At the DFT (PBEsol) level, CrPt2CoO4 in P-1 (+2.4% biaxial strain in the (010) plane, other dimensions held) (remark: doubtful) shows an E$_{strain}$ of 22.82 meV atom⁻¹.